Computed values

Within ωB97X-D3(BJ), the transition state of the gas-phase protolysis Cu(iPr-amd) + HN(CH3)2 → Cu(N(CH3)2) + HiPr-amd (singlet path; HiPr-amd: N,N'-diisopropylacetamidine, iPr-amd: N,N'-diisopropylacetamidinate) is found to have a length of the breaking Cu–N bond of 1.92 Å, a MBO(Cu–N) for the breaking bond of 0.58, a length of the breaking H–N bond of 1.37 Å, a MBO(H–N) for the breaking bond of 0.49, a Cu···N separation in the nascent bond of 1.93 Å and a Cu–N Mayer bond order (forming bond) of 0.61.